formula & case & functional & remark & Arrhenius activation energy of the reaction from the adsorbed state (250 °C) [eV] & log10 of the rate constant of the reaction from the adsorbed state in s⁻¹ (250 °C) \\
\hline
clean W(110) surface & reaction Mo(CO)6 → Mo(CO)5* + CO* at a full inhibitor layer of 2,2,6,6-tetramethyl-3,5-heptanedione (enol) (bound by Hthd → C11H19O2* + ½ H2; 1.3 per nm²), surface cell area 1.48 nm², p = 10 Pa & transition-state theory on rev-vdW-DF2//r²SCAN+rVV10 & not checked against measurements; from a constrained structure, not a true saddle; its electronic state is in doubt; the rate leaves out the wait in a deeper state, so may be far too fast; the top may be a constrained point on the way into the layer; with estimated vibrations & 1.26 & -1.8 \\